Calculated properties

1. AlN<sub>8</sub>Sc<sub>7</sub> (C2/m, #12), +1.2% [100] uniaxial strain: SevenNet-0 (machine-learned potential) volume 11.1 Å³/atom
2. Bi<sub>2</sub>FeInO<sub>6</sub> (R3, #146): PBE net magnetic moment 0.50 μB/atom
3. FeZn13 (C2/m), -2% biaxial strain in the (001) plane: LDA density of states within about 0.4 eV of the Fermi level 0.312 states/eV per atom, largest spin moment on one atom 0.000 μB
4. AlGaN<sub>2</sub> (R3m, #160): PBE calculated band gap 2.54 eV
5. CdGa<sub>2</sub>O<sub>4</sub> spinel, (001) plane strained biaxially by +0.5%: GFN1-xTB (tight binding) volume 12.3 Å³/atom
6. MgO<sub>3</sub>Zn<sub>2</sub> (P3m1, #156): LDA bulk modulus 151 GPa
7. MoSSe (P-6m2, #187), -0.5% [0001] uniaxial strain: GFN1-xTB (tight binding) (remark: doubtful: it relaxed to a cell whose proportions differ from the given one's by over 8%) volume 18.9 Å³/atom
8. GeN<sub>4</sub>Si<sub>2</sub> (P2<sub>1</sub>/m, #11): PBEsol calculated smallest direct gap 3.450 eV